Relaxed structures from a DFT study of Hg on Cd's site at the I2 stacking fault on (0001) in CdSe (P63mc)

They can include metastable forms, forms that only their symmetry keeps from distorting, and reference structures, such as a clean host or a free molecule. Many lattices were held, and may come from another functional. Learned potentials proposed many of the starting structures, and made any amorphous part.

A periodic cell with the fault and a point defect at one site (95 Cd, 1 Hg and 96 Se atoms), relaxed in r2SCAN:
192
Lattice="13.0401 -7.5287 0 0 15.0574 0 -2.1733 -1.2548 28.355" pbc="T T T"
Cd 10.861 -3.766 0
Cd 4.341 -0.001 0
Cd 8.687 0 0
Cd 13.034 -0.001 0.002
Cd 2.168 3.764 0
Cd 6.514 3.763 0
Cd 10.861 3.763 0
Cd 4.341 7.527 0
Cd 8.688 7.528 0
Cd 13.034 7.528 0.002
Cd 2.167 11.293 0.001
Cd 6.514 11.292 0.002
Se 6.514 -3.765 2.665
Se 10.861 -3.765 2.664
Se -0.006 0 2.665
Se 4.341 -0.001 2.663
Se 8.687 0 2.664
Se 2.167 3.764 2.663
Se 6.514 3.764 2.664
Se 10.861 3.764 2.664
Se -0.006 7.528 2.665
Se 4.341 7.528 2.664
Se 8.687 7.528 2.664
Se 2.167 11.293 2.664
Cd 10.86 -6.274 3.545
Cd 4.341 -2.51 3.545
Cd 8.688 -2.51 3.544
Cd 2.168 1.255 3.543
Cd 6.514 1.254 3.544
Cd 10.861 1.254 3.545
Cd -0.006 5.019 3.544
Cd 4.341 5.018 3.544
Cd 8.688 5.019 3.544
Cd 2.168 8.784 3.545
Cd 6.514 8.783 3.545
Cd -0.006 12.547 3.544
Se 10.863 -6.273 6.208
Se 4.344 -2.51 6.208
Se 8.691 -2.51 6.208
Se 2.17 1.255 6.207
Se 6.517 1.255 6.208
Se 10.864 1.255 6.208
Se -0.003 5.02 6.208
Se 4.344 5.02 6.208
Se 8.691 5.02 6.208
Se 2.17 8.785 6.208
Se 6.518 8.785 6.208
Se -0.003 12.547 6.208
Cd 6.517 -3.763 7.09
Cd 10.864 -3.764 7.09
Cd -0.004 0 7.087
Cd 4.344 0 7.087
Cd 8.691 0 7.087
Cd 2.17 3.765 7.087
Cd 6.518 3.765 7.087
Cd 10.864 3.765 7.09
Cd -0.003 7.529 7.09
Cd 4.344 7.53 7.087
Cd 8.69 7.529 7.09
Cd 2.171 11.294 7.09
Se 6.523 -3.762 9.754
Se 10.87 -3.763 9.754
Se 0 0 9.75
Se 4.35 0.001 9.751
Se 8.699 0 9.751
Se 2.176 3.766 9.751
Se 6.523 3.766 9.751
Se 10.869 3.765 9.754
Se 0.004 7.53 9.754
Se 4.35 7.533 9.751
Se 8.696 7.53 9.754
Se 2.176 11.295 9.754
Cd 10.87 -6.273 10.632
Cd 4.35 -2.508 10.631
Cd 8.697 -2.508 10.632
Cd 2.176 1.255 10.623
Cd 6.524 1.256 10.624
Cd 10.871 1.255 10.631
Cd 0.004 5.02 10.631
Cd 4.35 5.021 10.624
Cd 8.696 5.02 10.631
Cd 2.177 8.785 10.632
Cd 6.523 8.786 10.631
Cd 0.002 12.549 10.631
Se 10.872 -6.274 13.294
Se 4.353 -2.511 13.294
Se 8.702 -2.51 13.295
Se 2.161 1.244 13.285
Se 6.544 1.244 13.285
Se 10.875 1.255 13.294
Se 0.006 5.02 13.294
Se 4.354 5.04 13.285
Se 8.701 5.02 13.294
Se 2.18 8.786 13.295
Se 6.528 8.786 13.294
Se 0.005 12.547 13.294
Cd 8.701 -5.018 14.176
Cd 2.18 -1.26 14.177
Cd 6.526 -1.26 14.178
Cd 10.874 -1.254 14.175
Cd 0.003 2.513 14.177
Hg 4.353 2.509 14.167
Cd 8.704 2.513 14.176
Cd 2.176 6.276 14.178
Cd 6.532 6.277 14.177
Cd 10.874 6.275 14.175
Cd 0.007 10.039 14.175
Cd 4.354 10.038 14.176
Se 8.7 -5.018 16.838
Se 2.179 -1.256 16.838
Se 6.527 -1.256 16.839
Se 10.873 -1.254 16.838
Se 0.006 2.51 16.839
Se 8.701 2.51 16.838
Se 2.179 6.275 16.839
Se 6.527 6.276 16.838
Se 10.872 6.274 16.838
Se 0.006 10.039 16.838
Se 4.354 10.039 16.839
Se 4.353 2.509 16.856
Cd 6.527 -3.765 17.724
Cd 10.873 -3.764 17.723
Cd 0.006 0 17.721
Cd 4.353 -0.003 17.722
Cd 8.7 0 17.721
Cd 2.177 3.766 17.722
Cd 6.529 3.767 17.721
Cd 10.873 3.765 17.722
Cd 0.006 7.53 17.723
Cd 4.353 7.529 17.721
Cd 8.7 7.53 17.722
Cd 2.18 11.292 17.723
Se 6.523 -3.765 20.387
Se 10.869 -3.765 20.387
Se 0.003 0 20.385
Se 4.349 -0.002 20.386
Se 8.695 0 20.386
Se 2.174 3.764 20.387
Se 6.523 3.765 20.386
Se 10.869 3.764 20.386
Se 0.002 7.528 20.386
Se 4.349 7.528 20.386
Se 8.696 7.529 20.386
Se 2.175 11.292 20.387
Cd 8.696 -5.02 21.268
Cd 2.175 -1.256 21.268
Cd 6.523 -1.255 21.268
Cd 10.869 -1.255 21.267
Cd 0.002 2.509 21.268
Cd 4.349 2.509 21.263
Cd 8.696 2.509 21.268
Cd 2.176 6.274 21.268
Cd 6.522 6.274 21.268
Cd 10.869 6.274 21.266
Cd 0.002 10.038 21.268
Cd 4.349 10.037 21.267
Se 8.69 -5.02 23.932
Se 2.17 -1.256 23.931
Se 6.517 -1.256 23.932
Se 10.864 -1.255 23.931
Se -0.004 2.508 23.932
Se 4.344 2.509 23.928
Se 8.69 2.508 23.932
Se 2.17 6.273 23.932
Se 6.516 6.273 23.932
Se 10.864 6.273 23.93
Se -0.004 10.037 23.932
Se 4.344 10.037 23.93
Cd 6.517 -3.766 24.813
Cd 10.863 -3.765 24.811
Cd -0.003 -0.001 24.813
Cd 4.343 0 24.81
Cd 8.69 -0.002 24.811
Cd 2.17 3.763 24.809
Cd 6.516 3.763 24.812
Cd 10.863 3.764 24.811
Cd -0.004 7.528 24.813
Cd 4.343 7.528 24.812
Cd 8.69 7.527 24.811
Cd 2.17 11.291 24.811
Se 6.514 -3.766 27.477
Se 10.861 -3.765 27.475
Se -0.006 -0.001 27.476
Se 4.341 -0.001 27.474
Se 8.688 -0.001 27.475
Se 2.168 3.763 27.473
Se 6.514 3.763 27.476
Se 10.861 3.764 27.475
Se -0.006 7.528 27.477
Se 4.341 7.528 27.476
Se 8.688 7.527 27.475
Se 2.167 11.292 27.475

A periodic cell with the fault and a point defect at one site (95 Cd, 1 Hg and 96 Se atoms), relaxed in r2SCAN:
192
Lattice="13.0401 -7.5287 0 0 15.0574 0 -2.1733 -1.2548 28.355" pbc="T T T"
Cd 6.52 -3.765 -0.002
Cd 10.866 -3.764 -0.002
Cd 0 0 0.002
Cd 4.346 0 0.002
Cd 8.694 0 -0.002
Cd 2.173 3.764 0.001
Cd 10.867 3.764 -0.002
Cd -0.001 7.529 -0.002
Cd 4.347 7.529 -0.002
Cd 8.693 7.529 -0.001
Cd 2.173 11.293 -0.002
Se 6.52 -3.766 2.661
Se 10.865 -3.765 2.662
Se 0 0 2.665
Se 4.345 0 2.666
Se 8.694 -0.002 2.662
Se 2.173 3.763 2.665
Se 6.52 3.764 2.661
Se 10.865 3.763 2.662
Se -0.001 7.529 2.662
Se 4.346 7.529 2.662
Se 8.692 7.527 2.662
Se 2.173 11.291 2.662
Cd 10.865 -6.275 3.541
Cd 4.346 -2.512 3.541
Cd 8.692 -2.51 3.545
Cd 2.172 1.254 3.55
Cd 6.521 1.254 3.54
Cd 10.866 1.253 3.544
Cd -0.002 5.019 3.54
Cd 4.347 5.019 3.541
Cd 8.693 5.018 3.544
Cd 2.173 8.783 3.545
Cd 6.519 8.783 3.544
Cd -0.001 12.546 3.541
Se 10.865 -6.275 6.205
Se 4.347 -2.512 6.205
Se 8.691 -2.511 6.209
Se 2.173 1.255 6.212
Se 6.52 1.255 6.204
Se 10.865 1.253 6.208
Se -0.003 5.019 6.204
Se 4.348 5.019 6.205
Se 8.694 5.018 6.208
Se 2.172 8.781 6.209
Se 6.519 8.782 6.208
Se 0 12.545 6.205
Cd 6.518 -3.766 7.091
Cd 10.866 -3.766 7.087
Cd -0.001 -0.003 7.083
Cd 4.347 -0.001 7.083
Cd 8.691 -0.001 7.09
Cd 2.173 3.767 7.082
Cd 6.52 3.763 7.088
Cd 10.867 3.763 7.089
Cd -0.002 7.526 7.09
Cd 4.346 7.527 7.089
Cd 8.693 7.528 7.088
Cd 2.174 11.292 7.088
Se -0.014 -0.009 9.747
Se 4.365 -0.009 9.747
Se 2.173 3.782 9.746
Se 6.521 -3.766 9.754
Se 10.866 -3.765 9.753
Se 8.694 0 9.754
Se 6.521 3.765 9.753
Se 10.868 3.764 9.753
Se 0 7.527 9.754
Se 4.348 7.528 9.754
Se 8.694 7.529 9.753
Se 2.175 11.292 9.753
Cd 10.865 -6.271 10.636
Cd 4.347 -2.515 10.638
Cd 8.693 -2.509 10.63
Hg 2.176 1.255 10.636
Cd 6.526 1.26 10.639
Cd 10.868 1.255 10.63
Cd -0.006 5.019 10.638
Cd 4.352 5.019 10.637
Cd 8.695 5.019 10.63
Cd 2.174 8.782 10.63
Cd 6.522 8.782 10.63
Cd 0.004 12.543 10.637
Se 10.867 -6.274 13.297
Se 4.348 -2.51 13.299
Se 8.696 -2.509 13.294
Se 2.171 1.256 13.321
Se 6.522 1.256 13.299
Se 10.869 1.255 13.294
Se 0.001 5.021 13.298
Se 4.35 5.019 13.298
Se 8.695 5.019 13.293
Se 2.176 8.784 13.293
Se 6.523 8.783 13.294
Se 0.003 12.548 13.297
Cd 8.694 -5.018 14.176
Cd 2.175 -1.257 14.181
Cd 6.523 -1.254 14.174
Cd 10.867 -1.253 14.177
Cd -0.006 2.513 14.182
Cd 4.349 2.51 14.18
Cd 8.698 2.51 14.176
Cd 2.177 6.276 14.174
Cd 6.523 6.274 14.176
Cd 10.868 6.273 14.174
Cd 0.003 10.038 14.176
Cd 4.349 10.036 14.175
Se 8.694 -5.019 16.838
Se 2.174 -1.256 16.843
Se 6.521 -1.254 16.838
Se 10.867 -1.253 16.839
Se 0 2.51 16.844
Se 4.348 2.51 16.843
Se 8.695 2.51 16.838
Se 2.174 6.274 16.838
Se 6.522 6.275 16.838
Se 10.869 6.275 16.837
Se 0.001 10.038 16.838
Se 4.348 10.037 16.838
Cd 6.521 -3.763 17.721
Cd 10.866 -3.762 17.723
Cd 0.001 0 17.725
Cd 4.348 0 17.723
Cd 8.693 0.001 17.722
Cd 2.174 3.765 17.724
Cd 6.523 3.766 17.722
Cd 10.868 3.766 17.721
Cd 0.002 7.529 17.721
Cd 4.348 7.528 17.721
Cd 8.696 7.529 17.721
Cd 2.175 11.291 17.723
Se 6.521 -3.763 20.385
Se 10.868 -3.764 20.386
Se 0.001 0.001 20.388
Se 4.347 0 20.387
Se 8.694 0.001 20.386
Se 2.174 3.765 20.388
Se 6.521 3.765 20.386
Se 10.868 3.765 20.385
Se 0.001 7.53 20.385
Se 4.348 7.529 20.385
Se 8.695 7.529 20.385
Se 2.174 11.294 20.386
Cd 8.694 -5.018 21.266
Cd 2.174 -1.255 21.268
Cd 6.521 -1.254 21.267
Cd 10.868 -1.254 21.265
Cd 0.001 2.51 21.269
Cd 4.348 2.51 21.266
Cd 8.695 2.511 21.266
Cd 2.174 6.275 21.267
Cd 6.521 6.275 21.266
Cd 10.868 6.275 21.267
Cd 0.001 10.039 21.267
Cd 4.348 10.039 21.265
Se 8.693 -5.019 23.93
Se 2.173 -1.254 23.932
Se 6.52 -1.254 23.93
Se 10.867 -1.255 23.929
Se 0 2.509 23.932
Se 4.347 2.51 23.93
Se 8.694 2.51 23.93
Se 2.173 6.274 23.93
Se 6.521 6.274 23.93
Se 10.868 6.275 23.93
Se 0 10.039 23.93
Se 4.347 10.039 23.929
Cd 6.52 -3.764 24.81
Cd 10.866 -3.764 24.81
Cd 0 0 24.814
Cd 4.347 0.001 24.81
Cd 8.694 0 24.808
Cd 2.174 3.764 24.81
Cd 6.52 3.765 24.81
Cd 10.867 3.765 24.81
Cd 0 7.529 24.81
Cd 4.347 7.529 24.809
Cd 8.694 7.529 24.81
Cd 2.174 11.293 24.81
Se 6.52 -3.764 27.473
Se 10.867 -3.764 27.474
Se 0 0 27.477
Se 4.346 -0.001 27.474
Se 8.693 0 27.472
Se 2.172 3.764 27.474
Se 6.52 3.764 27.473
Se 10.866 3.765 27.474
Se 0 7.528 27.473
Se 4.347 7.528 27.472
Se 8.694 7.528 27.474
Se 2.173 11.294 27.474
Cd 4.347 2.51 28.352

A periodic cell with the fault and a point defect at one site (95 Cd, 1 Hg and 96 Se atoms), relaxed in r2SCAN:
192
Lattice="13.0401 -7.5287 0 0 15.0574 0 -2.1733 -1.2548 28.355" pbc="T T T"
Cd 6.52 -3.765 0.002
Cd 10.867 -3.764 0.002
Cd 0 0 0.001
Cd 4.347 0 0.001
Cd 8.694 0 0.001
Cd 2.174 3.765 0.001
Cd 6.52 3.764 0.002
Cd 10.867 3.764 0.002
Cd 0 7.529 0.002
Cd 4.348 7.529 0.001
Cd 8.693 7.529 0.002
Cd 2.174 11.293 0.002
Se 6.518 -3.768 2.665
Se 10.865 -3.767 2.665
Se -0.002 -0.003 2.665
Se 4.345 -0.003 2.664
Se 8.692 -0.003 2.665
Se 2.171 3.761 2.665
Se 6.518 3.761 2.665
Se 10.864 3.761 2.665
Se -0.002 7.525 2.666
Se 4.345 7.526 2.665
Se 8.691 7.525 2.665
Se 2.171 11.29 2.665
Cd 10.865 -6.277 3.545
Cd 4.345 -2.513 3.545
Cd 8.691 -2.513 3.545
Cd 2.171 1.251 3.545
Cd 6.518 1.251 3.545
Cd 10.864 1.251 3.546
Cd -0.002 5.015 3.545
Cd 4.344 5.016 3.545
Cd 8.691 5.015 3.546
Cd 2.171 8.78 3.545
Cd 6.518 8.78 3.545
Cd -0.002 12.544 3.545
Se 10.863 -6.279 6.209
Se 4.343 -2.515 6.209
Se 8.689 -2.515 6.209
Se 2.169 1.249 6.208
Se 6.516 1.249 6.208
Se 10.863 1.249 6.209
Se -0.004 5.014 6.209
Se 4.343 5.014 6.208
Se 8.689 5.013 6.209
Se 2.17 8.778 6.209
Se 6.516 8.778 6.209
Se -0.004 12.542 6.209
Cd 6.516 -3.77 7.089
Cd 10.863 -3.77 7.089
Cd -0.004 -0.006 7.089
Cd 4.343 -0.005 7.089
Cd 8.689 -0.005 7.091
Cd 2.17 3.759 7.089
Cd 6.515 3.758 7.089
Cd 10.863 3.759 7.089
Cd -0.004 7.523 7.089
Cd 4.343 7.523 7.091
Cd 8.689 7.523 7.089
Cd 2.17 11.287 7.088
Se 6.519 -3.769 9.753
Se 10.865 -3.768 9.752
Se -0.002 -0.004 9.752
Se 4.345 -0.004 9.752
Se 8.691 -0.003 9.754
Se 2.171 3.761 9.752
Se 6.517 3.76 9.753
Se 10.864 3.76 9.752
Se -0.002 7.527 9.753
Se 4.345 7.525 9.754
Se 8.691 7.525 9.752
Se 2.172 11.289 9.752
Cd 10.864 -6.278 10.628
Cd 4.346 -2.514 10.628
Cd 8.692 -2.513 10.631
Cd 2.172 1.251 10.629
Cd 6.518 1.251 10.631
Cd 10.865 1.251 10.632
Cd -0.002 5.017 10.628
Cd 4.344 5.015 10.632
Cd 8.69 5.014 10.628
Cd 2.172 8.78 10.631
Cd 6.518 8.78 10.631
Cd -0.002 12.544 10.628
Se 10.867 -6.275 13.291
Se 4.349 -2.511 13.291
Se 8.695 -2.51 13.294
Se 2.174 1.255 13.292
Se 6.521 1.254 13.294
Se 10.868 1.255 13.294
Se 0.001 5.021 13.291
Se 4.347 5.018 13.294
Se 8.692 5.017 13.291
Se 2.174 8.783 13.294
Se 6.521 8.783 13.294
Se 0.001 12.547 13.291
Cd 8.695 -5.02 14.174
Cd 2.174 -1.255 14.167
Cd 6.521 -1.255 14.174
Cd 10.868 -1.255 14.174
Cd 0.001 2.51 14.167
Cd 4.347 2.509 14.174
Cd 8.694 2.509 14.174
Cd 2.174 6.274 14.174
Cd 6.521 6.273 14.174
Cd 10.867 6.273 14.167
Cd 0.001 10.039 14.174
Cd 4.348 10.038 14.174
Se 8.696 -5.016 16.837
Se 2.195 -1.263 16.829
Se 6.525 -1.252 16.837
Se 10.87 -1.25 16.837
Se 0.003 2.534 16.829
Se 4.351 2.513 16.837
Se 8.696 2.512 16.837
Se 2.177 6.278 16.837
Se 6.522 6.277 16.837
Se 10.852 6.266 16.829
Se 0.003 10.04 16.837
Se 4.352 10.04 16.837
Cd 6.523 -3.761 17.721
Cd 10.865 -3.758 17.725
Hg 0.005 0.003 17.714
Cd 4.354 0.007 17.724
Cd 8.697 0.003 17.72
Cd 2.182 3.77 17.725
Cd 6.524 3.768 17.721
Cd 10.871 3.762 17.724
Cd 0.004 7.531 17.722
Cd 4.35 7.532 17.721
Cd 8.693 7.535 17.724
Cd 2.176 11.29 17.725
Se 6.525 -3.759 20.385
Se 10.87 -3.759 20.387
Se 0.005 0.005 20.403
Se 4.352 0.006 20.387
Se 8.698 0.006 20.385
Se 2.178 3.77 20.387
Se 6.524 3.769 20.385
Se 10.871 3.768 20.387
Se 0.005 7.534 20.386
Se 4.351 7.534 20.385
Se 8.697 7.534 20.387
Se 2.178 11.297 20.387
Cd 8.698 -5.014 21.269
Cd 2.181 -1.251 21.269
Cd 6.525 -1.25 21.267
Cd 10.871 -1.248 21.267
Cd 0.005 2.518 21.269
Cd 4.352 2.515 21.268
Cd 8.697 2.515 21.267
Cd 2.178 6.28 21.268
Cd 6.524 6.279 21.267
Cd 10.868 6.277 21.268
Cd 0.005 10.043 21.269
Cd 4.352 10.043 21.266
Se 8.696 -5.015 23.933
Se 2.177 -1.252 23.933
Se 6.523 -1.252 23.931
Se 10.87 -1.251 23.931
Se 0.003 2.514 23.933
Se 4.35 2.514 23.932
Se 8.696 2.513 23.931
Se 2.176 6.278 23.932
Se 6.522 6.277 23.931
Se 10.869 6.277 23.933
Se 0.002 10.042 23.932
Se 4.35 10.042 23.93
Cd 6.522 -3.76 24.813
Cd 10.869 -3.76 24.813
Cd 0.002 0.004 24.812
Cd 4.35 0.004 24.812
Cd 8.696 0.003 24.811
Cd 2.177 3.769 24.812
Cd 6.523 3.768 24.813
Cd 10.869 3.768 24.813
Cd 0.002 7.532 24.813
Cd 4.349 7.533 24.811
Cd 8.695 7.532 24.812
Cd 2.177 11.296 24.812
Se 6.52 -3.764 27.477
Se 10.867 -3.764 27.476
Se 0 0 27.476
Se 4.347 0 27.476
Se 8.694 0 27.475
Se 2.174 3.765 27.476
Se 6.52 3.765 27.477
Se 10.867 3.764 27.476
Se 0 7.529 27.477
Se 4.347 7.529 27.475
Se 8.694 7.529 27.476
Se 2.174 11.293 27.476

A periodic cell with the fault and a point defect at one site (95 Cd, 1 Hg and 96 Se atoms), relaxed in r2SCAN:
192
Lattice="13.0401 -7.5287 0 0 15.0574 0 -2.1733 -1.2548 28.355" pbc="T T T"
Cd 6.522 -3.764 0.004
Cd 10.867 -3.762 0.004
Cd 4.349 0 0.005
Cd 8.696 0.001 0.003
Cd 2.175 3.765 0.004
Cd 6.522 3.766 0.004
Cd 10.867 3.764 0.003
Cd 0.001 7.53 0.002
Cd 4.348 7.53 0.002
Cd 8.692 7.53 0.003
Cd 13.038 7.527 0.004
Cd 2.174 11.292 0.005
Se 6.521 -3.764 2.668
Se 10.867 -3.764 2.667
Se 0 0 2.668
Se 4.347 0 2.669
Se 8.694 0 2.667
Se 2.174 3.765 2.668
Se 6.521 3.765 2.668
Se 10.866 3.764 2.667
Se 0 7.528 2.666
Se 4.347 7.529 2.666
Se 8.693 7.528 2.667
Se 2.173 11.292 2.668
Cd 10.866 -6.274 3.546
Cd 4.347 -2.511 3.546
Cd 8.694 -2.509 3.549
Cd 6.521 1.255 3.547
Cd 10.867 1.254 3.547
Cd 0 5.019 3.547
Cd 4.347 5.02 3.547
Cd 8.694 5.019 3.549
Cd 2.174 8.782 3.548
Cd 6.52 8.783 3.547
Cd 0 12.547 3.547
Cd 2.173 1.255 3.55
Se 10.866 -6.275 6.21
Se 4.345 -2.51 6.21
Se 8.692 -2.511 6.212
Se 2.172 1.254 6.213
Se 6.518 1.253 6.211
Se 10.866 1.253 6.21
Se -0.001 5.018 6.211
Se 4.345 5.018 6.21
Se 8.692 5.018 6.212
Se 2.172 8.782 6.212
Se 6.519 8.782 6.211
Se -0.002 12.547 6.211
Cd 6.518 -3.766 7.091
Cd 10.866 -3.766 7.091
Cd -0.002 -0.001 7.092
Cd 4.346 -0.002 7.092
Cd 8.692 -0.001 7.09
Cd 2.172 3.764 7.092
Cd 6.518 3.763 7.091
Cd 10.866 3.763 7.091
Cd -0.002 7.527 7.092
Cd 4.345 7.527 7.09
Cd 8.692 7.528 7.091
Cd 2.172 11.292 7.09
Se 6.519 -3.765 9.755
Se 10.867 -3.766 9.754
Se -0.001 -0.001 9.755
Se 4.346 -0.001 9.755
Se 8.693 -0.001 9.753
Se 2.173 3.763 9.755
Se 6.52 3.763 9.754
Se 10.867 3.764 9.754
Se -0.001 7.527 9.755
Se 4.346 7.528 9.753
Se 8.694 7.528 9.754
Se 2.173 11.292 9.754
Cd 10.867 -6.275 10.632
Cd 4.346 -2.51 10.632
Cd 8.693 -2.511 10.63
Cd 2.173 1.254 10.632
Cd 6.52 1.254 10.631
Cd 10.866 1.254 10.63
Cd 0 5.017 10.633
Cd 4.346 5.018 10.63
Cd 8.693 5.018 10.631
Cd 2.173 8.782 10.63
Cd 6.52 8.782 10.63
Cd 0 12.547 10.631
Se 10.868 -6.274 13.294
Se 4.347 -2.509 13.294
Se 8.694 -2.51 13.292
Se 2.174 1.254 13.295
Se 6.521 1.254 13.293
Se 10.867 1.254 13.292
Se 0.001 5.018 13.295
Se 4.347 5.019 13.292
Se 8.694 5.019 13.294
Se 2.174 8.783 13.292
Se 6.521 8.783 13.292
Se 0.001 12.548 13.294
Cd 8.694 -5.019 14.172
Cd 2.174 -1.255 14.175
Cd 6.521 -1.255 14.172
Cd 10.867 -1.255 14.172
Cd 0.001 2.509 14.176
Cd 4.348 2.51 14.171
Cd 8.694 2.509 14.173
Cd 2.175 6.274 14.172
Cd 6.521 6.274 14.172
Cd 10.868 6.274 14.173
Cd 0.001 10.038 14.171
Cd 4.348 10.038 14.171
Se 8.693 -5.019 16.834
Se 2.173 -1.254 16.837
Se 6.521 -1.255 16.835
Se 10.867 -1.253 16.834
Se 0 2.51 16.838
Se 4.348 2.51 16.833
Se 8.693 2.509 16.835
Se 2.174 6.276 16.835
Se 6.519 6.274 16.835
Se 10.868 6.274 16.836
Se 0 10.038 16.834
Se 4.348 10.038 16.834
Cd 6.52 -3.764 17.72
Cd 10.865 -3.763 17.716
Cd 0 0 17.723
Cd 4.348 0.001 17.716
Cd 8.694 0 17.72
Cd 2.176 3.766 17.716
Cd 6.521 3.765 17.72
Cd 10.866 3.764 17.716
Cd 0 7.529 17.719
Cd 4.347 7.53 17.72
Cd 8.693 7.529 17.716
Cd 2.174 11.291 17.715
Se 6.52 -3.763 20.384
Se 10.867 -3.763 20.379
Se 0.001 0.003 20.386
Se 4.349 0.002 20.38
Se 8.694 0.001 20.384
Se 2.178 3.767 20.379
Se 6.523 3.767 20.384
Se 10.868 3.763 20.381
Se 0.001 7.529 20.384
Se 4.348 7.53 20.384
Se 8.694 7.531 20.38
Se 2.174 11.292 20.379
Cd 8.695 -5.018 21.264
Cd 2.175 -1.254 21.254
Cd 6.521 -1.254 21.266
Cd 10.868 -1.255 21.265
Cd 0.003 2.515 21.258
Cd 4.349 2.511 21.262
Cd 8.695 2.51 21.266
Cd 2.175 6.275 21.266
Cd 6.522 6.276 21.266
Cd 10.867 6.273 21.258
Cd 0.001 10.039 21.264
Cd 4.347 10.039 21.265
Se 8.692 -5.018 23.929
Se 2.194 -1.264 23.919
Se 6.522 -1.253 23.93
Se 10.868 -1.255 23.929
Se 0.003 2.531 23.922
Se 4.351 2.512 23.927
Se 8.694 2.51 23.93
Se 2.175 6.276 23.93
Se 6.522 6.276 23.93
Se 10.853 6.265 23.922
Se 0.001 10.037 23.929
Se 4.348 10.04 23.93
Cd 6.52 -3.762 24.812
Cd 10.861 -3.764 24.816
Hg 0.006 0.001 24.803
Cd 4.352 0.007 24.817
Cd 8.696 0 24.81
Cd 2.183 3.767 24.816
Cd 6.523 3.767 24.812
Cd 10.869 3.76 24.816
Cd 0.001 7.528 24.811
Cd 4.349 7.531 24.809
Cd 8.693 7.533 24.818
Cd 2.172 11.288 24.818
Se 6.52 -3.763 27.476
Se 10.868 -3.763 27.478
Se 0 -0.001 27.493
Se 4.349 0.002 27.479
Se 8.695 0.001 27.475
Se 2.175 3.765 27.478
Se 6.521 3.766 27.476
Se 10.868 3.763 27.479
Se 0.001 7.529 27.475
Se 4.348 7.531 27.474
Se 8.693 7.531 27.48
Se 2.173 11.293 27.48
